First-principles data

1. a-In-Ga-O (cation ratio In:Ga = 3:1), Ga atom (neighbours O at 1.83, 1.83, 1.84 and 1.87 Å; nearest metal Ga at 3.14 Å), defect-free quenched configuration #6: HSE06 ΔSCF on r2SCAN geometries (remark: not checked against measurements; a learned potential made the glass) core-level Ga 2p binding-energy shift (relative to its element's mean in the defect-free film) -0.11 eV
2. Ga2O3 in the amorphous phase, Ga atom (with a share of the trapped electrons; neighbours O at 1.89, 1.91 and 2.00 Å; nearest metal Ga at 2.46 Å; 2.48 Å from the defect) at interstitial H (charge -1; as a hydroxyl; nearest metals Ga at 2.5 Å, Ga at 2.6 Å, Ga at 3.1 Å, Ga at 3.1 Å and Ga at 3.2 Å): r2SCAN ΔSCF (remark: not checked against measurements; a learned potential made the glass; metals trap two of the electrons; includes a lasting rearrangement of the glass; without the cell's charged background, about 0.2 eV higher per unit of positive charge) core-level Ga 2p binding-energy shift (relative to its element's mean in the defect-free film) -0.80 eV
3. amorphous Ga-Zn oxide (Ga:Zn = 1:1), Ga atom (with a share of the trapped electrons; neighbours O at 1.84 and 1.84 Å; H at 1.79 Å; nearest metal Ga at 2.31 Å; 1.44 Å from the defect) at an O vacancy holding one H (charge -1; as H on metal; the missing O was bonded to 2 Ga and 1 Zn; nearest metals Ga at 1.4 Å, Ga at 2.0 Å, Zn at 2.0 Å, Ga at 3.3 Å and Ga at 3.5 Å): r2SCAN ΔSCF (remark: not checked against measurements; a learned potential made the glass; metals trap two of the electrons; includes a lasting rearrangement of the glass; without the cell's charged background, about 0.2 eV higher per unit of positive charge) core-level Ga 2p binding-energy shift (relative to its element's mean in the defect-free film) -0.51 eV
4. a-InGaZnO (In:Ga:Zn = 1:3:2), Ga atom (neighbours O at 1.82, 1.85 and 1.85 Å; H at 1.67 Å; nearest metal Ga at 2.98 Å; 1.67 Å from the defect) at an O vacancy holding one H (charge +1; as H on metal; the missing O was bonded to 3 Ga; nearest metals Ga at 1.8 Å, Ga at 1.8 Å, Ga at 3.3 Å, Ga at 3.4 Å and Ga at 3.4 Å): LAK ΔSCF on r2SCAN geometries (remark: not checked against measurements; a learned potential made the glass; without the cell's charged background, about 0.2 eV higher per unit of positive charge) core-level Ga 2p binding-energy shift (relative to its element's mean in the defect-free film) 0.63 eV
5. Si3N4/GaN stack with interfaces on the polar GaN faces, Ga atom (bonded to 3 N at 1.97 to 2.07 Å and 1 Ga at 2.76 Å; 1.8 Å from the defect's centre; 4.1 Å into the GaN from the interface at the N face (000-1) of GaN) at an N vacancy (charge -1; 3.3 Å into the GaN from the interface at the N face (000-1) of GaN) in a stack: HSE06 ΔSCF (remark: atoms' shifts narrowly missed their lab check; one small model of the interface) core-level Ga 2p binding-energy shift (relative to the mean line inside the GaN without the defect) -0.60 eV
6. a-In-Ga-O (cation ratio In:Ga = 1:2), Ga atom (with a share of the trapped electrons; neighbours O at 1.83, 1.90 and 1.96 Å; nearest metal Ga at 2.41 Å; 2.01 Å from the defect) at an O vacancy (charge 0; the missing O was bonded to 3 Ga; nearest metals Ga at 1.6 Å, Ga at 2.0 Å, Ga at 2.1 Å, In at 3.3 Å and Ga at 3.4 Å): HSE06 ΔSCF on r2SCAN geometries (remark: not checked against measurements; a learned potential made the glass; includes a lasting rearrangement of the glass) core-level Ga 2p binding-energy shift (relative to its element's mean in the defect-free film) -0.81 eV
7. a-InGaZnO (In:Ga:Zn = 1:1:4), Ga atom (neighbours O at 1.83, 1.85 and 1.87 Å; H at 1.63 Å; nearest metal Zn at 2.97 Å; 1.63 Å from the defect) at an O vacancy holding two H (charge 0; as two H on metals; the missing O was bonded to 1 In, 1 Ga and 2 Zn; nearest metals Ga at 1.8 Å, Zn at 2.1 Å, In at 2.4 Å, Zn at 2.6 Å and Ga at 3.3 Å): HSE06 ΔSCF on r2SCAN geometries (remark: not checked against measurements; a learned potential made the glass) core-level Ga 2p binding-energy shift (relative to its element's mean in the defect-free film) 0.34 eV
8. zinc-blende gallium monophosphide in F-43m, no. 216, iridium dopant on a gallium site (IrGa), charge +2, atom: Ga with 4 P at 2.35 to 2.43 Å, 3.9 Å from the defect: r2SCAN ΔSCF (remark: such values missed their lab check, which had only other elements; one k-point can split like atoms by about 0.3 eV) core-level Ga 2p binding-energy shift (relative to the perfect crystal) 0.48 eV, initial-state part of the Ga 2p shift (relative to the perfect crystal) 0.55 eV, final-state (screening) part of the Ga 2p shift (relative to the perfect crystal) -0.07 eV
9. SiO2 on the polar faces of GaN, Ga atom (bonded to 2 N at 2.14 to 2.17 Å with an angle of 96°; 2.3 Å from the defect's centre; 0.2 Å into the GaN from the interface at the Ga face (0001) of GaN) at an N vacancy (charge -1; 1.3 Å into the GaN from the interface at the Ga face (0001) of GaN) in a stack: HSE06 ΔSCF (remark: atoms' shifts narrowly missed their lab check; one small model of the interface; atoms move off their sites) core-level Ga 2p binding-energy shift (relative to the same atom without the defect) -2.03 eV
10. Al0.25Ga0.75N coherently grown on (0001)-oriented GaN, Ga atom (bonded to 1 H at 1.83 Å and 4 N at 1.97 to 2.02 Å; bonded to the added H; 3.5 Å into the GaN from the interface at the Ga face (0001) of GaN) at interstitial H (charge -1; 2.9 Å into the GaN from the interface at the Ga face (0001) of GaN) in a stack: PBEsol ΔSCF on HSE06 geometries (remark: atoms' shifts narrowly missed their lab check; one small model of the interface; the alloy is an ordered stand-in) core-level Ga 2p binding-energy shift (relative to the same atom without the defect) -0.67 eV, initial-state part of the Ga 2p shift (relative to the same atom without the defect) -0.65 eV, final-state (screening) part of the Ga 2p shift (relative to the same atom without the defect) -0.02 eV
11. a-InGaZnO (In:Ga:Zn = 3:2:1), Ga atom (with a share of the trapped electrons; neighbours O at 1.90, 1.92 and 2.12 Å; nearest metal Zn at 2.34 Å; 1.74 Å from the defect) at an O vacancy (charge 0; the missing O was bonded to 1 In, 1 Ga and 2 Zn; nearest metals Ga at 1.7 Å, Zn at 2.0 Å, In at 2.4 Å, Zn at 2.5 Å and Ga at 3.2 Å): HSE06 ΔSCF on r2SCAN geometries (remark: not checked against measurements; a learned potential made the glass) core-level Ga 2p binding-energy shift (relative to its element's mean in the defect-free film) -0.62 eV
12. a-In-Ga-O (cation ratio In:Ga = 2:1), Ga atom (neighbours O at 1.90, 1.97, 2.00, 2.00, 2.03 and 2.03 Å; nearest metal In at 2.87 Å), defect-free quenched configuration #3: LAK ΔSCF on r2SCAN geometries (remark: not checked against measurements; a learned potential made the glass) core-level Ga 2p binding-energy shift (relative to its element's mean in the defect-free film) -0.67 eV
13. cubic gallium monoarsenide, gallium-vacancy pair (GaAs–VAs), charge -1, atom: Ga with 3 As at 2.39 to 2.40 Å, 2.9 Å from the defect: PBEsol ΔSCF on r2SCAN geometries (remark: such values missed their lab check, which had only other elements; one k-point can split like atoms by about 0.3 eV; less sure, as charge may have moved towards the hole) core-level Ga 2p binding-energy shift (relative to the perfect crystal) 0.26 eV
14. amorphous InGaZnO4 of low density (5.24 g/cm³), Ga atom (neighbours O at 1.82, 1.90, 1.91 and 2.31 Å; H at 1.64 Å; nearest metal In at 3.02 Å; 1.64 Å from the defect) at an O vacancy holding two H (charge 0; as two H on metals; the missing O was bonded to 1 In, 1 Ga and 1 Zn; nearest metals Ga at 1.7 Å, Zn at 2.0 Å, In at 2.6 Å, Zn at 3.0 Å and In at 3.6 Å): r2SCAN ΔSCF (remark: not checked against measurements; a learned potential made the glass; includes a lasting rearrangement of the glass) core-level Ga 2p binding-energy shift (relative to its element's mean in the defect-free film) 0.27 eV
15. amorphous In-Ga-Zn oxide (In:Ga:Zn = 2:3:1), Ga atom (neighbours O at 1.87, 1.92, 2.02 and 2.12 Å; H at 1.63 Å; nearest metal In at 3.02 Å; 1.63 Å from the defect) at an O vacancy holding one H (charge +1; as H on metal; the missing O was bonded to 1 In and 2 Ga; nearest metals Ga at 1.6 Å, In at 2.5 Å, Ga at 2.8 Å, Ga at 2.8 Å and In at 3.2 Å): r2SCAN ΔSCF (remark: not checked against measurements; a learned potential made the glass; includes a lasting rearrangement of the glass; without the cell's charged background, about 0.2 eV higher per unit of positive charge) core-level Ga 2p binding-energy shift (relative to its element's mean in the defect-free film) 0.12 eV
16. a-Ga-Zn-O (cation ratio Ga:Zn = 5:1), Ga atom (neighbours O at 1.95, 1.98, 2.07, 2.12 and 2.13 Å; H at 1.71 Å; nearest metal Ga at 2.69 Å; 1.71 Å from the defect) at an O vacancy holding two H (charge 0; as two H on metals; the missing O was bonded to 3 Ga; nearest metals Ga at 1.7 Å, Ga at 1.9 Å, Ga at 2.1 Å, Zn at 2.9 Å and Ga at 3.0 Å): r2SCAN ΔSCF (remark: not checked against measurements; a learned potential made the glass) core-level Ga 2p binding-energy shift (relative to its element's mean in the defect-free film) -0.22 eV
17. a-In-Ga-O (cation ratio In:Ga = 1:5), Ga atom (neighbours O at 1.89, 1.90, 1.94, 2.03, 2.14 and 2.35 Å; nearest metal Ga at 2.84 Å; 2.49 Å from the defect) at interstitial H (charge +1; as a hydroxyl; nearest metals Ga at 2.3 Å, Ga at 2.5 Å, Ga at 2.5 Å, Ga at 2.7 Å and Ga at 3.2 Å): HSE06 ΔSCF on r2SCAN geometries (remark: not checked against measurements; a learned potential made the glass; without the cell's charged background, about 0.2 eV higher per unit of positive charge) core-level Ga 2p binding-energy shift (relative to its element's mean in the defect-free film) 0.25 eV
18. a-In-Ga-O (cation ratio In:Ga = 1:1), Ga atom (neighbours O at 1.82, 1.83, 1.86 and 1.88 Å; nearest metal Ga at 2.78 Å), defect-free quenched configuration #7: HSE06 ΔSCF on r2SCAN geometries (remark: not checked against measurements; a learned potential made the glass) core-level Ga 2p binding-energy shift (relative to its element's mean in the defect-free film) -0.04 eV
19. a-Ga-Zn-O (cation ratio Ga:Zn = 2:1), Ga atom (neighbours O at 1.85, 1.86 and 1.91 Å; H at 1.54 Å; nearest metal Zn at 3.04 Å; 1.54 Å from the defect) at interstitial H (charge -1; as H on metal; nearest metals Ga at 1.5 Å, Zn at 2.2 Å, Ga at 2.7 Å, Ga at 3.2 Å and Zn at 3.7 Å): r2SCAN ΔSCF (remark: not checked against measurements; a learned potential made the glass; usually not the lowest form at this charge; without the cell's charged background, about 0.2 eV higher per unit of positive charge) core-level Ga 2p binding-energy shift (relative to its element's mean in the defect-free film) 0.25 eV
20. a-InGaZnO (In:Ga:Zn = 1:4:1), metal with a share of the trapped electrons at interstitial H (charge -1; with two electrons trapped on metals): r2SCAN ΔSCF (remark: not checked against measurements; a learned potential made the glass; without the cell's charged background, about 0.2 eV higher per unit of positive charge; some sites may ionize in a larger cell; most sites include a lasting rearrangement of the glass; most sites are probably less stable than at charge +1) core-level Ga 2p binding-energy shift (relative to its element's mean in the defect-free film, mean over 17 sites where that is Ga) -0.53 eV, core-level Ga 2p binding-energy shift (relative to its element's mean in the defect-free film, lowest of 17 sites where that is Ga) -1.13 eV, core-level Ga 2p binding-energy shift (relative to its element's mean in the defect-free film, highest of 17 sites where that is Ga) 0.06 eV
21. a-InGaZnO (In:Ga:Zn = 2:1:1), Ga atom (with a share of the trapped electrons; neighbours O at 1.88, 2.01, 2.02 and 2.04 Å; nearest metal Ga at 2.64 Å; 1.94 Å from the defect) at an O vacancy with one H 2.1 Å away (charge -1; as H on metal; the missing O was bonded to 2 Ga and 1 Zn; the metals nearest to the vacant site are Ga at 1.6 Å, Zn at 1.9 Å, Ga at 1.9 Å, Ga at 2.7 Å and Zn at 3.4 Å): LAK ΔSCF on r2SCAN geometries (remark: not checked against measurements; a learned potential made the glass; it may ionize in a larger cell; metals trap two of the electrons, and in HSE06 such forms are almost never as stable as charge +1; without the cell's charged background, about 0.2 eV higher per unit of positive charge) core-level Ga 2p binding-energy shift (relative to its element's mean in the defect-free film) -0.26 eV
22. GaN(0001)–Al2SiO5 interface structure, Ga atom (bonded to 3 N at 1.98 to 2.00 Å; 0.0 Å from the defect's centre; 0.8 Å into the GaN from the interface at the Ga face (0001) of GaN) at a Ga dangling bond (backed by three N) (charge 0; spin moment 1 μB; 0.8 Å into the GaN from the interface at the Ga face (0001) of GaN) in a stack: PBEsol ΔSCF on HSE06 geometries (remark: atoms' shifts narrowly missed their lab check; one small model of the interface; the mean of any spin-split line) core-level Ga 2p binding-energy shift (relative to the same atom without the defect) 0.03 eV
23. Si3N4/Al0.25Ga0.75N stack with interfaces on the polar Al0.25Ga0.75N faces, Ga atom (bonded to 1 H at 1.55 Å and 3 N at 1.98 to 1.99 Å; bonded to the added H; 0.7 Å into the Al0.25Ga0.75N from the interface at the metal face (0001) of Al0.25Ga0.75N) at interstitial H (charge -1; 0.9 Å into the amorphous Si3N4 from the interface at the metal face (0001) of Al0.25Ga0.75N) in a stack: PBEsol ΔSCF on HSE06 geometries (remark: atoms' shifts narrowly missed their lab check; one small model of the interface; a bond of the stack has broken) core-level Ga 2p binding-energy shift (relative to the same atom without the defect) -0.66 eV, initial-state part of the Ga 2p shift (relative to the same atom without the defect) -0.66 eV, final-state (screening) part of the Ga 2p shift (relative to the same atom without the defect) 0.00 eV
24. SiO2/Al0.25Ga0.75N stack with interfaces on the polar Al0.25Ga0.75N faces, Ga atom (bonded to 3 N at 1.90 to 1.96 Å and 1 F at 1.99 Å; bonded to the added F; 0.9 Å into the Al0.25Ga0.75N from the interface at the metal face (0001) of Al0.25Ga0.75N) at a Ga dangling bond (backed by three N) with added F (charge 0; 0.2 Å into the Al0.25Ga0.75N from the interface at the metal face (0001) of Al0.25Ga0.75N) in a stack: r2SCAN ΔSCF on HSE06 geometries (remark: atoms' shifts narrowly missed their lab check; one small model of the interface) core-level Ga 2p binding-energy shift (relative to the same atom without the defect) 1.04 eV
25. Al0.25Ga0.75N(0001)–Al2O3 interface structure, Ga atom (bonded to 3 N at 1.94 to 1.97 Å and 1 S at 2.27 Å; bonded to the added S; 1.5 Å into the Al0.25Ga0.75N from the interface at the N face (000-1) of Al0.25Ga0.75N) at an N dangling bond (backed by three Ga) with S in place of the N (charge 0; 0.5 Å into the Al0.25Ga0.75N from the interface at the N face (000-1) of Al0.25Ga0.75N) in a stack: r2SCAN ΔSCF on HSE06 geometries (remark: atoms' shifts narrowly missed their lab check; one small model of the interface; the glass has partly ordered) core-level Ga 2p binding-energy shift (relative to the same atom without the defect) 0.07 eV
26. a-InGaZnO (In:Ga:Zn = 1:3:6), Ga atom (neighbours O at 1.83, 1.85, 1.90 and 1.91 Å; nearest metal Zn at 2.93 Å), defect-free quenched configuration #5: HSE06 ΔSCF on r2SCAN geometries (remark: not checked against measurements; a learned potential made the glass) core-level Ga 2p binding-energy shift (relative to its element's mean in the defect-free film) 0.08 eV
27. amorphous Ga-Zn oxide (Ga:Zn = 1:2), Ga atom (with a share of the trapped electrons; neighbours O at 1.89, 1.93 and 1.94 Å; nearest metal Zn at 2.47 Å; 1.49 Å from the defect) at an O vacancy (charge 0; the missing O was bonded to 1 Ga and 2 Zn; nearest metals Ga at 1.5 Å, Zn at 1.5 Å, Zn at 2.1 Å, Ga at 3.2 Å and Zn at 3.4 Å): r2SCAN ΔSCF (remark: not checked against measurements; a learned potential made the glass) core-level Ga 2p binding-energy shift (relative to its element's mean in the defect-free film) -0.08 eV
28. Al2O3 on InGaZn4O7 (both amorphous), Ga atom (bonded to 4 O at 1.82 to 1.86 Å; 2.9 Å from the defect's centre; 0.5 Å into the amorphous InGaZn4O7 from the interface) at interstitial O (charge 0; 0.3 Å into the amorphous Al2O3 from the interface) in a stack: PBEsol ΔSCF on HSE06 geometries (remark: atoms' shifts narrowly missed their lab check; one small model of the interface) core-level Ga 2p binding-energy shift (relative to the same atom without the defect) 0.00 eV, initial-state part of the Ga 2p shift (relative to the same atom without the defect) -0.01 eV, final-state (screening) part of the Ga 2p shift (relative to the same atom without the defect) 0.01 eV
29. amorphous Al2O3 film on a β-Ga2O3(-201) substrate, Ga atom (bonded to 1 H at 1.57 Å and 3 O at 1.88 to 1.93 Å; bonded to the added H; 0.2 Å into the β-Ga2O3 from the interface) at interstitial H (charge -1; 1.1 Å into the amorphous Al2O3 from the interface) in a stack: HSE06 ΔSCF (remark: atoms' shifts narrowly missed their lab check; one small model of the interface; the glass has partly ordered) core-level Ga 2p binding-energy shift (relative to the mean line inside the β-Ga2O3 without the defect) -1.05 eV
30. amorphous HfO2 on amorphous InGaZnO4, Ga atom (bonded to 3 O at 1.91 to 2.00 Å and 1 In at 2.96 Å; 1.6 Å from the defect's centre; 6.6 Å into the amorphous InGaZnO4 from the other interface) at an O vacancy (charge 0; 6.5 Å into the amorphous InGaZnO4 from the interface) in a stack: HSE06 ΔSCF (remark: atoms' shifts narrowly missed their lab check; one small model of the interface) core-level Ga 2p binding-energy shift (relative to the mean line inside the amorphous InGaZnO4 without the defect) -0.18 eV
31. Al2O3/In0.5Ga0.5As(001) stack (cation-terminated substrate), Ga atom (bonded to 1 O at 1.83 Å and 2 As at 2.45 to 2.47 Å; 3.2 Å from the defect's centre; 0.6 Å into the In0.5Ga0.5As from the interface) at an O vacancy (charge 0; 0.8 Å into the amorphous Al2O3 from the interface) in a stack: r2SCAN ΔSCF on HSE06 geometries (remark: atoms' shifts narrowly missed their lab check; one small model of the interface; the alloy is an ordered stand-in; atoms move off their sites) core-level Ga 2p binding-energy shift (relative to the mean line inside the In0.5Ga0.5As without the defect) 0.71 eV
32. amorphous In-Ga-Zn oxide (In:Ga:Zn = 2:1:3), Ga atom (neighbours O at 1.85, 1.93, 1.94 and 2.05 Å; H at 1.65 Å; nearest metal Zn at 2.70 Å; 1.65 Å from the defect) at interstitial H (charge -1; as H on metal; nearest metals Ga at 1.6 Å, In at 1.9 Å, Zn at 2.7 Å, Zn at 3.0 Å and Ga at 3.2 Å): LAK ΔSCF on r2SCAN geometries (remark: not checked against measurements; a learned potential made the glass; usually not the lowest form at this charge; without the cell's charged background, about 0.2 eV higher per unit of positive charge) core-level Ga 2p binding-energy shift (relative to its element's mean in the defect-free film) -0.29 eV